According to ωB97M-V/SMD//B3LYP-D4 with no outer waters, [Co(C2H3N)(H2O)5]²⁺ in aqueous solution (octahedral, quartet, ligand bound by 1 N; ligand, in any protonation state: acetonitrile) has an IAO charge on Co of 1.43 e, an intrinsic atomic orbital charge on the acetonitrile ligand of 0.11 e, an IAO group charge averaged over the water ligands of 0.09 e, a net atomic charge of the most positive H from IAO population analysis of 0.437 e and a Co spin population of 2.80.